aqueous-phase [As(C6H4O2)2(OH)2]−, octahedral, singlet, ligand bound by 4 phenolic O; ligand, in any protonation state: catecholate / B3LYP-D4/C-PCM with 12 explicit outer waters / average As–O_phenol distance 1.889 Å / mean bond length ⟨As–OH⟩ 1.794 Å / no. of H-bonds donated to outer H₂O 2 / hydrogen-bond number NHB (donor: outer waters, acceptor: solute) 6
wurtzite AlN, B–S defect pair (BAl–SN), charge 0, spin 1/2, about Cs symmetry, nucleus: Al with 4 N at 1.86 to 1.90 Å, 4.81 Å from the atom with the most spin, mean of 2 alike / r²SCAN on HSE06 geometries (remark: this charge is never the stable one; the isotropic part lacks core polarization) / ²⁷Al Fermi contact coupling A_iso 21.0 MHz / ²⁷Al dipolar hyperfine coupling b (A∥ = a_iso + 2b) 0.86 MHz
freestanding (0001)-oriented film of wurtzite GaN (P63mc, 7 cation layers thick), 3 H⁺ on the negative surface balanced by as many OH⁻ on the positive surface, adsorbed in a 35 Å² (2×2) cell / r²SCAN+rVV10 (remark: not checked against measurements) / effective coordination number (ECN) in cation layer 1, counting from the positively polarised face 4.5 / effective coordination number (ECN) in cation layer 2, counting from the positively polarised face 4.0 / effective coordination number (ECN) in cation layer 3, counting from the positively polarised face 4.0 / effective coordination number (ECN) in cation layer 4, counting from the positively polarised face 4.0 / effective coordination number (ECN) in cation layer 5, counting from the positively polarised face 4.0 / effective coordination number (ECN) in cation layer 6, counting from the positively polarised face 4.0
TiSi2 (Cmcm), rearranged defect that replaces one Ti with B / r2SCAN / relaxation volume in a 216-site supercell -3.3 Å3 / shortest defect–Si distance 2.01 Å / Bader net charge of the boron atom forming the defect -1.96 e
amorphous phase of As2Se3, reaction As-As + H2 → As-H + H-As of one molecule with one As-As bond, scissile homonuclear As–As bond of 2.54 Å, picked for low TS energy, attacked As bound to 2 Se and 1 As, leaving As bound to 2 Se and 1 As at angles of 84° and 99° to the bond / PBE0-D3(BJ) on r²SCAN+rVV10 geometries (remark: the same calculation in r2SCAN+rVV10 missed its lab check on reaction energies; a learned potential made the glass) / energy of reaction from the separated gas molecule and glass, negative when energetically favored 0.64 eV
ordered Ga0.75Al0.25P (P-43m), Ca-on-Al substitution (CaAl), alloy with an ordered atomic arrangement / HSE06 (remark: not converged with the cell's size; not checked against measurements) / (0/-1) defect level above the top of the valence band 0.29 eV / (0/-1) defect level below the bottom of the conduction band 2.00 eV
β-Si3N4(0001) with 6.0 F and 6.0 NH per nm², etch step (*N)2SiF2 + FNO(g) → (*N)SiF3 + *N(NO) (FNO breaking the Si-N back bond; once the site has reacted with 1 HF; the site also has a dative bond to *NH2), 1.50 nm² cell / r²SCAN+rVV10 (remark: not checked against measurements) / pre-reaction adsorption energy (negative = favorable) -0.34 eV / product energy relative to the separated reactants 0.09 eV
α-cristobalite SiO2(101) with a single-silanol density of 4.9 nm⁻², band of the Si-O stretch of OH bonded to Si (mixed with the motion of the slab's own bonds; 3 modes per cell) at the reacting site after the step Al-O-H* + HfCl4 → Al-O-HfCl3* + HCl (earlier: AlMe3 monomer binds at O-H and loses Me as CH4, then H2O replaces the grafted group's Me with OH, releasing CH4 (twice)), cell area 1.6 nm² / PBEsol (remark: not checked against measurements; the product may have lower forms) / infrared intensity per cell for polarization perpendicular to the surface 35 km/mol
a-In–Ga–Zn–O with cation ratio In:Ga:Zn = 1:3:2, O atom (bonded to 1 In, 1 Ga and 2 Zn at 1.87 to 2.24 Å), quenched structure 8, no defects / LAK on r²SCAN geometries (remark: such values missed their lab check; a learned potential made the glass) / ¹⁷O C_Q -1.32 MHz
clean (001)-oriented slab of monoclinic HfO2, etch step *HfCl + HCl(g) → *HfCl-Cl + H (on 1 O), where Cl is shared with Hf (HCl splitting its H-Cl bond; once the site has reacted with 1 HCl), 1.06 nm² surface cell / ωB97M-V//r²SCAN+rVV10 (remark: not checked against measurements; other bonds change too; the surface is metastable, as it has a lower form) / reaction energy of the same dissociation from separated reactants to the lowest-energy product found (bonding may differ from the equation) -1.57 eV
In dangling-bond defect (two In–P back bonds, one In–O) in the interfacial region of Al2O3 on In-terminated InP(001), 0.4 Å into the InP from interface 2, the lower cation-terminated (001) face of InP against Al2O3, total charge 0, reaction: In-H + H2O → In-OH + H2 / HISS + transition-state theory with a kT/h prefactor (remark: one path at one site in one model; an end point may not be fully relaxed; not checked against measurements) / lg(kf/s⁻¹), ZPE-corrected, at 125 °C 2.2 / lg(kf/s⁻¹), ZPE-corrected, at 400 °C 6.8 / log10 of the backward rate constant in s⁻¹, including ZPE correction, at 125 °C -3.2 / log10 of the backward rate constant in s⁻¹, including ZPE correction, at 400 °C 3.6
(110) face of GaAs whose topmost Ga atoms each carry one OH and whose topmost As atoms each carry one H, band of the O-H stretch of OH bonded to Ga (the lower in wavenumber of 2 such; one mode per cell) at the reacting site after the step O-H* + SiMe3(NMe2) → O-SiMe3* + HNMe2, cell area 1.4 nm² / r²SCAN+rVV10 (remark: the product may have lower forms) / average bond length for the stretching mode 0.967 Å / bond-parallel Cartesian force constant k∥ between the two bonded atoms 48.3 eV/Å²
phosphosilicate glass with one P to eight Si (modelled as Si32P4O74), reaction P-O + H2S → P-SH + H-O of one molecule with one P-O bond, at one 1.58 Å bond picked for a low transition state, with the attacked P bonded to 4 O, and the leaving O to 1 P and 1 Si at an angle of 143° to the bond / rev-vdW-DF2 on r²SCAN+rVV10 geometries (remark: the same calculation in r2SCAN+rVV10 missed its lab check on reaction energies; the glass is a bond-switching model) / energy of reaction from the separated gas molecule and glass, negative when energetically favored -0.10 eV
LaF3 surface with (0001) orientation, ligand transfer F* + Al(CH3)3 → CH3* + AlF(CH3)2, which hands CH3 to a top La atom (originally bonded to 9 F; already with 2 CH3 in place of as many F), 1.33 nm² surface cell / RPBE//r²SCAN+rVV10 (remark: not checked against measurements) / pre-reaction adsorption energy, negative for a bound state -0.18 eV / reaction energy to the adsorbed products, referenced to the separated reactants, excluding desorption 0.95 eV
amorphous In-Zn oxide (In:Zn = 5:1), O atom (bonded to 1 In and 3 Zn; 3.31 Å from the defect) at an O vacancy with one H 3.4 Å away (charge -1; as H on metal; the missing O was bonded to 3 In and 1 Zn; the metals nearest to the vacant site are In at 1.7 Å, In at 2.0 Å, In at 2.4 Å, In at 2.5 Å and Zn at 3.7 Å) / LAK on r²SCAN geometries (remark: such values missed their lab check; a learned potential made the glass; the structure isn't a minimum in HSE06; it may ionize in a larger cell; metals trap two of the electrons, and in HSE06 such forms are almost never as stable as charge +1) / ¹⁷O C_Q 2.18 MHz
amorphous In-Ga-Zn oxide (In:Ga:Zn = 1:2:1), O atom (bonded to 2 Ga and 1 Zn; 2.69 Å from the defect) at an O vacancy holding one H (charge +1; as H on metal; the missing O was bonded to 1 In and 2 Ga; nearest metals Ga at 1.6 Å, Ga at 2.8 Å, In at 2.8 Å, In at 2.9 Å and Zn at 3.2 Å) / r2SCAN (remark: not checked against measurements; a learned potential made the glass; without the cell's charged background, about 0.2 eV higher per unit of positive charge; with the core hole its sign may differ) / O 1s binding energy shift without final-state effects, relative to the O average in the defect-free film -0.01 eV / initial-state ΔBE(O 1s) vs. the same atom without the defect -0.01 eV
ZrSiO4 (I41/amd), N on O's site next to P on Si's site, charge -2 / r2SCAN / mean Bader charge on 2 O atoms at 1.9 Å from the defect centre -1.44 e / Bader atomic charge at a single O site (distance to defect centre: 2.3 Å) -1.19 e / Bader atomic charge at a single Zr site (distance to defect centre: 2.7 Å) 2.70 e / Bader atomic charge at a single Si site (distance to defect centre: 2.9 Å) 3.12 e / Bader atomic charge at a single Zr site (distance to defect centre: 2.9 Å) 2.67 e / mean Bader charge on 2 O atoms at 3.1 Å from the defect centre -1.46 e
dangling bond on a Si atom bonded to three N, with Br added, near the interface of SiO2 on Si3N4, 6.8 angstroms inside the Si3N4 (amorphous) from interface 1 / HISS (remark: one site in one model; a metastable level in HSE06; a lower structure may be missing; the passivant doesn't stay bonded at the defect; the defect moves or rebonds away from this site; a nearby site is lower; a lower state of another sort isn't counted; its rebonding leaves an atom further out short of a bond; the same calculation in HSE06 missed its lab check) / thermodynamic charge-state transition energy (+2/+1) measured from the valence band top of amorphous Si3N4 1.77 eV
gaseous WCp2, name: bis(cyclopentadienyl)tungsten / G0W0@ωB97X-D3(BJ)//ωB97X-D3(BJ) (remark: not checked against measurements) / BE of occupied level 1 (levels counted from the highest, degeneracies grouped) 5.5 eV / BE of occupied level 2 (levels counted from the highest, degeneracies grouped) 6.3 eV / BE of occupied level 3 (levels counted from the highest, degeneracies grouped) 6.5 eV / BE of occupied level 4 (levels counted from the highest, degeneracies grouped) 6.6 eV / BE of occupied level 5 (levels counted from the highest, degeneracies grouped) 8.7 eV / BE of occupied level 6 (levels counted from the highest, degeneracies grouped) 8.8 eV
one Br atom on free-standing monolayer 1H-WSe2 with two Se vacancies, one in each face and as close as they can be, where it lands / rev-vdW-DF2 on r²SCAN+rVV10 geometries / total m_spin 1 μ_B
the reaction Ir(acac)3* → Ir(CH3C(O)CC(CH3)O)(acac)2* + H* on Ir(211) precovered with 1.1 acac per nm², 1.82 nm² cell, acac: acetylacetonate / optB88-vdW//rev-vdW-DF2 (remark: the same calculation in rev-vdW-DF2 missed its lab check on clean surfaces' barriers) / Ea from the adsorbed reactant 1.03 eV / change in apparent activation energy relative to the clean surface, both measured from the gas phase 0.67 eV
pristine (-111) facet of monoclinic-phase ZrO2, etch step ClF3(g) → ClF2 (on 1 O) + F (on 1 Zr) (ClF3 breaking its Cl-F bond), 1.33 nm² surface cell / rev-vdW-DF2//r²SCAN+rVV10 (remark: not checked against measurements) / product energy relative to the separated reactants -1.53 eV / energy of the same dissociation from the separated reactants to its lowest product found, which may be bonded otherwise than in the equation -3.01 eV
A-La2O3, Hf–vacancy defect pair (HfLa–VLa), q = -3, S = 1/2, approximately C1 symmetry / DD-PBE0 on HSE06 geometries (remark: not fully relaxed; probably depends on the cell's size) / spin population summed over all Hf atoms 0.01 electrons / spin population summed over all La atoms 0.51 electrons / spin population summed over all O atoms 0.48 electrons
chlorinated α-Al2O3(0001), with 5.1 terminal Cl and 5.1 bridging OH per nm², C atom (in C4H12NSi; bonded to 2 H, N and C; one of 2 alike) of the adsorbed product of the step O-H* + SiH2(NEt2)2 → O-SiH2(NEt2)* + HNEt2, coverage 0.73 per nm² / r²SCAN ΔSCF on r²SCAN+rVV10 geometries (remark: its lab check passed, but had no case like this; the product may have lower forms) / C 1s binding energy (referenced to the vacuum level of the adsorbate-free surface, calibrated to one measured line) 291.77 eV
a-In–Ga–Zn–O with cation ratio In:Ga:Zn = 5:1:3, In atom (neighbours O at 2.05, 2.13, 2.15, 2.17 and 2.38 Å; nearest metal Zn at 2.79 Å; 3.98 Å from the defect) at interstitial H (charge +1; as a hydroxyl; nearest metals Zn at 2.4 Å, Zn at 2.5 Å, Zn at 2.5 Å, In at 2.6 Å and In at 2.7 Å) / HSE06 ΔSCF on r²SCAN geometries (remark: not checked against measurements; a learned potential made the glass; the structure isn't a minimum in HSE06; includes a lasting rearrangement of the glass; without the cell's charged background, about 0.2 eV higher per unit of positive charge) / In 3d core-level shift (CLS) from the mean In binding energy in the pristine film 0.25 eV
gas-phase dissociative ionization e⁻ + SeH(NEt2) → SeH + NEt2⁺ (rearranged) + 2 e⁻ / r²SCAN-D4//ωB97X-D3(BJ) (remark: not checked against measurements) / thermochemical threshold at 0 K 7.05 eV
the gas-phase dissociative electron attachment e⁻ + YCl3(PMe3) → YCl3⁻ + PMe3 / PBE0-D3(BJ)//ωB97X-D3(BJ) (remark: not checked against measurements) / thermochemical threshold at 0 K 0.01 eV
β-Ga2O3, C–Zn defect pair (CO–ZnGa), charge 0, spin 1/2, on the Ga site with 4 O at a mean 1.84 Å and the O site with 3 Ga at a mean 1.87 Å, about C1 symmetry, nucleus: C with 1 O at 1.46 Å, 2 Ga at 1.99 to 2.00 Å and 1 Zn at 2.15 Å, part of the defect and with the most spin / HSE06 / isotropic HFCC for ¹³C 79.2 MHz / dipolar ¹³C hyperfine coupling constant T (A∥ = a_iso + 2T) 65.6 MHz / Voronoi spin population of the atom 0.651 electrons / s contribution to the site's PAW-sphere spin magnetisation 0.023 electrons / atomic p spin population ρp (PAW sphere) 0.354 electrons
bixbyite In2O3 (Ia-3), Ir-on-In substitution (IrIn), at the In site with 6 O neighbors (average distance 2.18 Å), spin moment 1 μB in the +1 charge state and 0 μB in the 0 charge state / DD-r²SCAN (remark: the host also self-traps holes; such values missed their lab check) / photon energy of vertical emission on hole capture at charge 0, if radiative 1.86 eV / vertical optical ionization energy, hole to the valence band, initial charge state +1 3.36 eV
sublimation 1/2 Hf2(thd)2(OiPr)6(s) → HfC20H40O5(g), molecular crystal (P-1, 1 f.u. per primitive cell), disordered crystal modelled with a single ordered arrangement / rev-vdW-DF2 (remark: this method missed its lab check on differences between like compounds; probably too high, as the crystal has no thermal expansion or disorder; a very soft mode may overstate the entropy and pressure) / entropy of sublimation at 298 K and 1 bar 326 J/(mol K)
interstitial O near the amorphous-SiO2-on-amorphous-InGaZnO4 interface (model 2), 6.3 Å into the amorphous InGaZnO4 from interface 2, bonded to 1 Ga + 1 In + 1 Zn at charge +2, bonded to 1 Ga + 1 In + 1 Zn at charge -2 / HSE06 (remark: one site in one model; this method missed its lab check) / isotropic O-17 hyperfine coupling constant of the atom with the largest spin density, charge state +1 -51.5 MHz
Ag/Zn(0001) (single adatom, B step, triangular microfacet) / transition-state theory on r²SCAN+rVV10 (remark: this method missed its lab check on barriers) / rate constant k(25 °C) per path for hops along the step's lower edge 1.8e+07 s⁻¹ / rate constant k(100 °C) per path for hops along the step's lower edge 1.8e+08 s⁻¹ / rate constant k(250 °C) per path for hops along the step's lower edge 2.6e+09 s⁻¹ / rate constant k(400 °C) per path for hops along the step's lower edge 1.1e+10 s⁻¹